Calculated properties

Q: What does PBE+U give for Ba2NiO3 in Cmcm?
A: The ΔH_f is -2.22 eV atom⁻¹.

Q: What does r2SCAN+U give for V4O7F in Cm, monoclinic?
A: The ΔH_f is -2.56 eV atom⁻¹.

Q: What does DFT (r2SCAN) give for TmDyCO in R3m, rhombohedral?
A: The ΔH_f is -2.02 eV atom⁻¹.

Task: estimate the r2SCAN+D4 result for YBr in R-3m.
Answer: ΔH_f -1.47 eV atom⁻¹

Q: What does r2SCAN+rVV10 give for LuSbTe in P4/nmm, tetragonal?
A: The ΔH_f is -1.13 eV atom⁻¹.

Q: What does r2SCAN+U give for Ti2Ag3F14 in P1, triclinic?
A: The ΔH_f is -2.48 eV atom⁻¹.

Q: What does DFT (r2SCAN) give for Ruddlesden–Popper Zr2Ba3O7?
A: The ΔH_f is -3.47 eV atom⁻¹.

Task: estimate the r2SCAN+rVV10 result for RbIn5S8 in C2/m.
Answer: ΔH_f -0.91 eV atom⁻¹